First-principles data

* vanadium iridium silicide VIrSi (space group F-43m): DFT-HSE06 computed energy band gap 1.15 eV
* potassium calcium niobium oxide K₃Ca₂NbO₆ (space group C2/m): r2SCAN shifted to the HSE06 gap static refractive index n(0) 1.85, high-frequency dielectric constant ε∞ 3.43, refractive index n (λ = 589 nm) 1.89, Δn(λ → ∞) 0.043, refractive-index anisotropy at 589 nm 0.046, Abbe coefficient 33
* La₂AgGa intermetallic (space group Fm-3m): DFT-r2SCAN ⟨q_Bader⟩(La) 1.29 e, ⟨q_Bader⟩(Ag) -1.10 e, ⟨q_Bader⟩(Ga) -1.47 e
* Ni₂HoB₂C (space group I4/mmm): DFT-r2SCAN electric field gradient Vzz at Ni 2.54 ×10²¹ V/m², nickel electric field gradient (EFG) asymmetry parameter 0.00, magnitude of the Ni quadrupole coupling constant 9.95 MHz, highest Ni NQR frequency 4.97 MHz, electric field gradient Vzz at B -1.27 ×10²¹ V/m², boron electric field gradient (EFG) asymmetry parameter 0.00